DFT results

Si(100)-(2×1):H with one H on each dimer atom, etch step (*Si)2(*SiH)SiH + H2O(g) → (*Si)2SiH(OH) + *SiH2 (H2O breaking the Si-Si dimer bond), cell area 1.18 nm²
functional: ωB97M-V//r2SCAN+rVV10 with a CCSD(T) cluster correction
remark: not checked against measurements
adsorption energy of the unreacted molecule (negative = exothermic): -0.25 eV
energy change from the separated reactants to the product: -0.79 eV

Si$_{0.5}$Ge$_{0.5}$(100)-2×1 capped with one Cl per dimer atom, etch step (*Si)GeCl3 + HCl(g) → *SiH + GeCl4(g) (HCl breaking the last Ge-Si back bond; once the site has reacted with 2 Cl2), initial Ge site coordination: 3 Cl at 2.17/2.17/2.17 Å + 1 Si at 2.52 Å, A$_{cell}$ = 1.22 nm²
functional: r2SCAN+rVV10
remark: not checked against measurements; includes the strain of a crowded layer; one random arrangement of the alloy
adsorption energy of the unreacted molecule (negative = exothermic): -0.21 eV
reaction energy at infinite separation of both reactants and products: -1.87 eV
energy of the adsorbed product state with respect to the separated reactants: -2.19 eV
E$_{des}$(product): 0.32 eV

NH$_2$/NH-terminated β-Si$_3$N$_4$(0001) (6.0 NH$_2$ nm⁻², 6.0 NH nm⁻²), reaction N-H* + GaEt3 → N-GaEt2* + C2H6 (first ligand exchange), surface supercell of 1.50 nm²
functional: RPBE//r2SCAN+rVV10
remark: not checked against measurements
precursor-state adsorption energy before reaction (negative = bound): 0.24 eV
E$_{rxn}$ (separated products vs. separated reactants): -0.35 eV
reaction energy for the lowest-energy site found, between separated reactants and separated products: 0.28 eV
pre-desorption reaction energy, from separated reactants to adsorbed products: -0.06 eV
energy required to desorb the gaseous product: -0.29 eV

amorphous SiO$_2$ slab terminated with OH at an areal density of 4.1 nm⁻², etch step (*O)SiF3 + COF2(g) → *OCOF + SiF4(g) (COF2 breaking the last Si-O back bond; once the site has reacted with 2 HF), at the Si atom initially coordinated to three F at 1.56, 1.57 and 1.57 Å and one O at 1.60 Å, breaking the 1.60 Å bond, 1.45 nm² supercell
functional: HSE06-D3(BJ)//r2SCAN+rVV10 with a CCSD(T) cluster correction
remark: not checked against measurements; one patch of a glass that a learned potential made; one site of one small amorphous model; the surface is metastable, as it has a lower form
adsorption energy of the pre-reaction complex (negative if exothermic): -0.40 eV
energy of reaction for infinitely separated reactants and products: -0.18 eV
energy change on forming the adsorbed products from the separated reactants: -0.46 eV

Ge(111):H (1 H per top Ge), etch step (*Ge)SiH2F + H(g) → *Ge• + SiH3F(g) (H• breaking the last Si-Ge back bond, from the Si side), in-plane cell area of 1.25 nm²
functional: HSE06-D3(BJ)//r2SCAN+rVV10 with a CCSD(T) cluster correction
remark: not checked against measurements
adsorption energy of the pre-reaction complex (negative if exothermic): 0.05 eV
energy of reaction for infinitely separated reactants and products: -1.18 eV
energy change on forming the adsorbed products from the separated reactants: -1.40 eV
E$_{des}$ of the gaseous product: 0.22 eV

unpassivated W(110) surface, reaction SiH4 → SiH3* + H* (dissociative adsorption), surface supercell of 1.13 nm²
functional: RPBE//r2SCAN+rVV10
remark: not checked against measurements
precursor-state adsorption energy before reaction (negative = bound): -2.06 eV
energy change on going from the separated reactants to the product: -2.38 eV

Al-adatom-stabilized clean AlN(000$\bar{1}$)-(2×2) surface, reaction Ga(C2H5)3(g) → Ga(C2H5)2* + C2H5* (dissociative adsorption; Ga(C2H5)2 goes to the N rest atom and C2H5 to the Al adatom) at an adatom and the nearest rest atom (bare Al and bare N), surface supercell of 1.00 nm²
functional: rev-vdW-DF2//r2SCAN+rVV10
remark: not checked against measurements
precursor-state adsorption energy before reaction (negative = bound): -2.52 eV
energy change on going from the separated reactants to the product: -3.50 eV

(0001) face of 4H-SiC with one hydrogen atom bonded to every surface silicon atom, etch step (*C)3SiH + HF(g) → (*C)3SiF + H2(g) (HF replacing H), in-plane cell area of 0.98 nm²
functional: HSE06-D3(BJ)//r2SCAN+rVV10 with a ωB97M-V cluster correction
remark: not checked against measurements; on the hexagonally stacked one of this polytype's two terraces
adsorption energy of the pre-reaction complex (negative if exothermic): -0.10 eV
energy of reaction for infinitely separated reactants and products: -1.29 eV
energy change on forming the adsorbed products from the separated reactants: -1.33 eV
E$_{des}$ of the gaseous product: 0.04 eV

amorphous HfO2 with 6.7 OH per nm², reaction O-H* + AlCl3 → O-AlCl2* + HCl (first ligand exchange), 1.19 nm² cell
functional: RPBE//r2SCAN+rVV10
remark: not checked against measurements; a more strongly bound state lies off this path; one patch of a glass that a learned potential made
precursor-state adsorption energy before reaction (negative = bound): -1.57 eV

fluorinated wz-ZnO(10$\bar{1}$0), 11.9 F nm⁻², ligand transfer F* + GeCl4 → Cl* + GeFCl3, which hands Cl to a top Zn atom (originally bonded to 4 F and 1 O), cell area 1.34 nm²
functional: HSE06-D3(BJ)//r2SCAN+rVV10
remark: not checked against measurements; the surface is metastable, as it has a lower form
adsorption energy of the unreacted molecule (negative = exothermic): -0.59 eV
reaction energy at infinite separation of both reactants and products: -0.47 eV
energy of the adsorbed product state with respect to the separated reactants: -0.97 eV
E$_{des}$(product): 0.50 eV

bare α-Al2O3(0001), etch step NF3(g) → F (on 1 Al) + NF2 (on 1 O) (NF3 breaking its N-F bond), 1.37 nm² cell
functional: RPBE//r2SCAN+rVV10
remark: not checked against measurements
adsorption energy of the unreacted molecule (negative = exothermic): -0.05 eV
energy change from the separated reactants to the product: -1.12 eV

amorphous Si$_2$N$_2$O surface with 1.7 NH$_2$/nm², 3.4 OH/nm² and 3.4 NH/nm², etch step (*NH)(*O)SiF2 + H2O(g) → (*NH)SiF2(OH) + *OH (H2O breaking the Si-O back bond; once the site has reacted with 1 HF), at the Si that starts bonded to F at 1.58, F at 1.60, O at 1.62 and N at 1.68 Å, whose 1.62 Å bond breaks, 1.18 nm² cell
functional: HSE06-D3(BJ)//r2SCAN+rVV10
remark: not checked against measurements; one patch of a glass that a learned potential made; one site of one small amorphous model; the surface is metastable, as it has a lower form
adsorption energy of the pre-reaction complex (negative if exothermic): -0.48 eV
reaction energy at the most favourable site found (product relative to separated reactants): -0.42 eV

hydroxylated monoclinic ZrO2(-111), with 2.3 terminal OH, 2.3 bridging OH and 2.3 H2O per nm², reaction O-H* + Hf(NEtMe)4 → O-Hf(NEtMe)3* + HNEtMe (first ligand exchange), surface supercell of 1.33 nm²
functional: HSE06-D3(BJ)//r2SCAN+rVV10
remark: not checked against measurements; other bonds change too
precursor-state adsorption energy before reaction (negative = bound): -1.65 eV